r2SCAN gives Pb4Y3BiO14 (R-3m) a n(Pb 6s) per atom summed over filled states of 0.9, an occupied Pb 6s band center relative to the valence band maximum of -7.06 eV, a n(Pb 6p) per atom summed over filled states of 0.9, an occupied Pb 6p band center relative to the valence band maximum of -3.53 eV, a n(Y 4d) per atom summed over filled states of 1.1 and an occupied Y 4d band center relative to the valence band maximum of -2.51 eV.
r2SCAN gives Ti6ZnAs2 (P-62m) a n(As 4p) per atom summed over filled states of 3.9 and an As 4p-band center vs. E_F (occupied states) of -4.04 eV.
r2SCAN predicts that LaNbSi (P4/nmm) has a n(La 5d) per atom summed over filled states of 2.2, a La 5d-band center vs. E_F (occupied states) of -1.70 eV, a n(La 4f) per atom summed over filled states of 0.1, a La 4f-band center vs. E_F (occupied states) of -1.24 eV, a n(Nb 4d) per atom summed over filled states of 4.2 and a Nb 4d-band center vs. E_F (occupied states) of -1.78 eV.
r2SCAN predicts that Ruddlesden–Popper K2SrTa2O7 has a n(K 3p) per atom summed over filled states of 6.0, an occupied K 3p band center relative to the valence band maximum of -11.86 eV, a n(Ta 5d) per atom summed over filled states of 2.4, an occupied Ta 5d band center relative to the valence band maximum of -3.64 eV, a n(O 2p) per atom summed over filled states of 5.0 and an occupied O 2p band center relative to the valence band maximum of -2.18 eV.